Ru(0001), with a quarter layer of O in hcp hollows (2×2), Cl atom (bonded to Zr, and to Ru of the surface; one of 2 alike) of intact adsorbed ZrCl4, coverage 0.99 per nm² | RPBE ΔSCF on r2SCAN+rVV10 geometries (remark: its lab check passed, but had no case like this) | core-level Cl 2p3/2 binding energy (from the Fermi level, calibrated to one measured line): 198.51 eV
clean Co(0001) surface, reaction Ti(NMe2)4 → C8H23N4Ti* + H* (by C-H scission; Ti(NMe2)4 = tetrakis(dimethylamido)titanium), 0.84 nm² surface unit cell, gas-phase pressure of 10 Pa | transition-state theory on rev-vdW-DF2//r2SCAN+rVV10 (remark: this method missed its lab check on sticking probabilities; crowded by its periodic images; with estimated vibrations) | Arrhenius activation energy of the reaction from the adsorbed state (250 °C): 0.33 eV | log10 of the rate constant of the reaction from the adsorbed state in s⁻¹ (250 °C): 9.5 | log10 of the reverse rate constant in s⁻¹ (250 °C): 7.0 | log10 of the reaction probability per collision (250 °C): 0.0
cubic rhodium (Fm-3m, cubic), H interstitial at the (111) ISF | r²SCAN (remark: not checked against measurements) | segregation energy (on the lowest site in the fault, negative if bound): 0.002 eV
reaction of NH<sub>2</sub>OH, via its O atom, with the SiO<sub>2</sub> cluster model Si(OH)<sub>2</sub>F-OSiH<sub>3</sub> that breaks the Si–O bond in aqueous solution, associative attack at 1 molar etchant, with 3 more water molecules included explicitly | B3LYP-D4/C-PCM (remark: this method missed its lab check) | Gibbs energy rise at 25 °C (between the two points that set ωB97M-V's barrier): 79.0 kJ/mol
Ga<sub>2</sub>O<sub>3</sub> in the amorphous state, reaction Ga-O + H2O → Ga-OH + H-O of one molecule with one Ga-O bond, single site chosen for a low-energy product: bond length 1.79 Å, Ga under attack with 4 O neighbors, departing O with 2 Ga neighbors and a bond angle of 103° | PBE0-D3(BJ) on r2SCAN+rVV10 geometries (remark: not checked against measurements; a learned potential made the glass; other bonds change too; the search is unsure in glasses with a metal) | energy of the molecule beside the bond before it reacts (relative to the free gas and the empty glass): -0.93 eV
halfway point of 1/6[11-2] slip on the (111) plane in random fcc Ir<sub>0.25</sub>Rh<sub>0.75</sub>, no solute enrichment or depletion | r²SCAN (remark: not checked against measurements) | generalized stacking fault energy: 544 mJ/m²
A-lanthanum oxide, nearest-neighbor H<sub>i</sub>–H<sub>i</sub> pair, charge +2, at a 4-fold site of O, C1 but nearly Cs symmetry | RPBE at r2SCAN's lattice | bond length H-O (the 2nd shortest at the defect): 0.997 Å | distance H···O (to the nearest acceptor that one of the defect's two H faces): 1.68 Å | bond length H-O (the shortest at the defect): 0.996 Å | distance H···O (to the nearest acceptor that the other of the defect's two H faces): 1.697 Å
cubic calcium fluoride, In<sub>Ca</sub> | r2SCAN with HSE06 band edges (remark: a further charge may be stable; this method missed its lab check) | highest stable charge: 1 e | lowest stable charge: -3 e
freestanding HfO<sub>2</sub> membrane with (110) faces and 12 cation layers, derived from the cubic Fm-3m polymorph, unpassivated, symmetry enforced | LDA on r2SCAN+rVV10 geometries (remark: not checked against measurements) | energy of the crystal that it was cut from relative to the bulk monoclinic (P21/c) phase: 166.0 meV per cation
elementary step SiH<sub>3</sub>Cl* + * → SiH<sub>3</sub>* + Cl* on C54-TiSi<sub>2</sub>(111) with Si termination | rev-vdW-DF2 (remark: not checked against measurements; a pose with a barely broken bond is lower) | reaction energy (each species adsorbed separately): -0.38 eV
amorphous SiO<sub>2</sub> with 4.1×10¹⁴ OH/cm², bis(ethylcyclopentadienyl)ruthenium adsorbed on a full inhibitor layer of (diethylamino)trimethylsilane (bound by SiMe3(NEt2) + H* → SiC3H9* + C4H11N; 2.8 per nm²), 1.45 nm² surface unit cell | ωB97M-V//r2SCAN+rVV10 (remark: not checked against measurements; one patch of a glass that a learned potential made; the slab has a lower form) | molecular adsorption energy (negative if bound): -0.75 eV
AlN in the flat-layer P6_3/mmc-type hexagonal structure (planarity imposed), 8.33% of cation sites occupied by Lu, ε<sub>xx</sub> = ε<sub>yy</sub> = 0% referred to the wurtzite phase's (0001) plane, one SQS realization, Al<sub>44</sub>Lu<sub>4</sub>N<sub>48</sub> | HSE06 on r2SCAN+rVV10 geometries (remark: this method missed its lab check) | calculated band gap (counting any defect levels): 4.04 eV